With DFT-PBE, we obtain for GeCO4 (Cc) an E_form of -1.2 eV atom⁻¹.

With PBE+D3(BJ), we obtain for SnTiSSe3 (P3m1) an E_form of -0.8 eV atom⁻¹.

With BLYP, we obtain for a two-dimensional (2D) nanosheet of YSb₃Te₆ (remark: doubtful: it includes the strain energy of another functional's geometry) an E_form of -0.4 eV atom⁻¹.

With MACE-MPA-0 (machine-learned potential), we obtain for YSc₂Al₃N₆ (yttrium scandium aluminum nitride) (Cm, monoclinic) an E_form of -1.4 eV atom⁻¹.

With MACE-MPA-0 (machine-learned potential), we obtain for K2TaNbO6 (Amm2) an E_form of -2.7 eV atom⁻¹.

Calculations on LiPbI₃ (lithium lead iodide) (Pm-3m, cubic) with DFT-PBE yield an E_form of -0.7 eV atom⁻¹.

With DFT-PBE, we obtain for BaMnS₃ (barium manganese sulfide) (P6₃/mmc, hexagonal) an E_form of -1.2 eV atom⁻¹.

Calculations on Ba₂PbAs₂ (barium lead arsenide) (Cmc2₁, orthorhombic) with DFT-PBEsol yield an E_form of -0.8 eV atom⁻¹.

Calculations on RuCo₂Ni₂Si₁₀ (ruthenium cobalt nickel silicide) (R3m, rhombohedral) with DFT-PBE (remark: doubtful: it includes the strain energy of another functional's geometry) yield an E_form of -0.3 eV atom⁻¹.

Calculations on NaLaZr2O6 (Imm2) with DFT-PBE yield an E_form of -3.2 eV atom⁻¹.

Calculations on MgSn₂O₄ (magnesium tin oxide) (Imma, orthorhombic) with MACE-MPA-0 (machine-learned potential) yield an E_form of -1.9 eV atom⁻¹.

Calculations on Mg₂SnGeO₆ (R3, rhombohedral) with DFT-PBEsol (remark: doubtful: it includes the strain energy of another functional's geometry) yield an E_form of -2.2 eV atom⁻¹.

Calculations on CdIn₂HfO₆ (cadmium indium hafnium oxide) (P-6m2, hexagonal) with DFT (LDA) yield an E_form of -2.0 eV atom⁻¹.

Calculations on Cs₂RbAgF₆ (cesium rubidium silver fluoride) (Fm-3m, cubic) with DFT-PBEsol yield an E_form of -2.1 eV atom⁻¹.

Calculations on NaMgGa8 (C2/m) with PET-MAD-S 1.6 (machine-learned potential) yield an E_form of -0.1 eV atom⁻¹.

Calculations on the Eu-Sm-Co-In compound Eu₂SmCo₃In (Cmcm, orthorhombic) with PBE+U yield an E_form of 0.0 eV atom⁻¹.